Q: What does DFT (LDA) give for NaTaO3 perovskite ((111) film at -2% biaxial strain, space group P21/c, pseudocubic axes a ≤ b ≤ c, single domain at 0 K and fixed strain) (remark: the same calculation in r2SCAN+rVV10 missed its lab check; the soft mode is very sensitive to the pseudopotentials)?
A: The out-of-plane ε_r between E = −1 and +1 MV/cm is 101, the change in out-of-plane polarization from 0 to 1 MV/cm is 8.82 μC cm⁻² and the energy-storage density W at 1 MV/cm normal to the film is 4.29 J/cm³.

Q: What does DFT (LDA) give for 2 B_Mg + 2 N_O in 16-formula-unit rock-salt MgO (lowest arrangement found, stress-free, space group Cc, pseudocubic axes a ≤ b ≤ c, single domain at 0 K and fixed strain) (remark: not checked against measurements; the rock-salt cell is probably only metastable; r2SCAN+rVV10 misses the rise in permittivity seen in real (Be,Mg)O films)?
A: The large-signal permittivity along c over ±1 MV/cm is 10.3, the P_ind along c (E = 1 MV/cm) is 0.82 μC cm⁻² and the energy storage density at 1 MV/cm along c is 0.41 J/cm³.

Q: What does DFT-PBEsol give for In-substituted rutile TiO2 (24-f.u. supercell, 2 In_Ti, 1 oxygen vacancy) (lowest arrangement found, stress-free, space group P1, the ideal rutile cell's axes a ≤ b, single domain at 0 K and fixed strain) (remark: the same calculation in r2SCAN+rVV10 missed its lab check; the rutile cell can't hold a distortion that may lower it; the cell is polar, so this may be a frozen ferroelectric's response; undoped rutile TiO2 comes out much too soft)?
A: The large-signal permittivity along c over ±1 MV/cm is 251, the electric polarisation induced by a 1 MV/cm field in the less polarisable sense of the c axis is 19.92 μC cm⁻², the energy storage density at 1 MV/cm in the stiffer direction along the c axis is 8.13 J/cm³, the P(1 MV/cm) − P(0) along c in the softer sense is 24.41 μC cm⁻² and the volumetric energy density stored on charging to 1 MV/cm along c with the softer bias polarity is 9.31 J/cm³.

Q: What does r²SCAN+rVV10 with PBEsol's Born charges and ε∞ give for NaCl-type MgO supercell (16 f.u.) with 1 Zr substituting for Mg and 1 Mg vacancy (lowest arrangement found, stress-free, space group I4/mmm, pseudocubic axes a ≤ b ≤ c, single domain at 0 K and fixed strain) (remark: not checked against measurements; r2SCAN+rVV10 misses the rise in permittivity seen in real (Be,Mg)O films)?
A: The large-signal permittivity along c over ±1 MV/cm is 11.5, the P_ind along c (E = 1 MV/cm) is 0.93 μC cm⁻² and the energy storage density at 1 MV/cm along c is 0.46 J/cm³.

Q: What does DFT (LDA) give for anatase TiO2 with 2 Zn for Ti and 4 Sb for Ti in 12 formula units (lowest arrangement found, stress-free, space group Cc, the ideal anatase cell's axes a ≤ b, single domain at 0 K and fixed strain) (remark: the same calculation in r2SCAN+rVV10 missed its lab check)?
A: The large-signal permittivity along b over ±1 MV/cm is 28.9, the induced polarization along b at 1 MV/cm (stiffer sense) is 2.46 μC cm⁻², the charged energy density for a b-axis field of 1 MV/cm with the dielectrically stiffer polarity is 1.23 J/cm³, the P(1 MV/cm) − P(0) along the softer sense of b is 2.47 μC cm⁻² and the b-axis energy storage density (ESD) at 1 MV/cm in the softer sense is 1.24 J/cm³.

Task: estimate the DFT-PBEsol result for Ruddlesden-Popper Sr5Ti4O13 with 1 Ba for Sr in 2 formula units (stress-free, space group P1, the ideal Ruddlesden-Popper cell's axes a ≤ b, single domain at 0 K and fixed strain) (remark: the same calculation in r2SCAN+rVV10 missed its lab check; functionals disagree on whether it's polar; seems to include a switch that may be irreversible; the cell is polar, so this may be a frozen ferroelectric's response).
Answer: relative permittivity ε_r in the a direction from the D–E chord between ±1 MV/cm 201, electric-field-induced polarisation at 1 MV/cm along the stiffer of the ±a directions 12.46 μC cm⁻², ESD at 1 MV/cm along a (stiffer bias polarity) 4.55 J/cm³, P(1 MV/cm) − P(0) along a in the softer sense 23.02 μC cm⁻² and dielectric energy density under 1 MV/cm applied in the more polarizable sense along a 4.51 J/cm³

Task: estimate the r²SCAN+rVV10 with PBEsol's Born charges and ε∞ result for perovskite SrTiO3 with 2 Bi for Sr and 2 Sc for Ti in 8 formula units (one quasi-random cell, stress-free, space group Cc, pseudocubic axes a ≤ b ≤ c, single domain at 0 K and fixed strain) (remark: this method missed its lab check; seems to include a switch that may be irreversible; the cell is polar, so this may be a frozen ferroelectric's response; omits the quantum motion that keeps real SrTiO3 non-polar).
Answer: relative permittivity ε_r in the a direction from the D–E chord between ±1 MV/cm 226, electric-field-induced polarisation at 1 MV/cm along the stiffer of the ±a directions 7.25 μC cm⁻², ESD at 1 MV/cm along a (stiffer bias polarity) 3.35 J/cm³, P(1 MV/cm) − P(0) along a in the softer sense 32.61 μC cm⁻² and dielectric energy density under 1 MV/cm applied in the more polarizable sense along a 3.62 J/cm³

Task: estimate the DFT-PBEsol result for a (110) superlattice of perovskite SrTiO3 and SrSnO3 (1 and 1 cation planes in turn, stress-free, space group P21, pseudocubic axes a ≤ b, single domain at 0 K and fixed strain) (remark: the same calculation in r2SCAN+rVV10 missed its lab check; omits the quantum motion that keeps real SrTiO3 non-polar).
Answer: k value normal to the layers between fields of ±1 MV/cm 33.8, induced polarization P_ind (1 MV/cm, E ⊥ layers) 2.90 μC cm⁻² and energy storage density at 1 MV/cm perpendicular to the layers 1.45 J/cm³